HISS gives a near-interface V_O–N complex for a-Al2O3 on ZnO(11-20) (0.5 Å deep in ZnO, measured from interface 1) (remark: one site in one model; a metastable level in HSE06; the same calculation in HSE06 missed its lab check) a (+2/+1) charge transition level above the VBM of ZnO of 1.38 eV, a (+1/0) charge transition level above the VBM of ZnO of 1.44 eV and a (0/-1) charge transition level above the VBM of ZnO of 1.61 eV.